{"compound": "CsRbTiCl6", "space_group": "#216", "method": "PBE", "static dielectric constant": 8.5}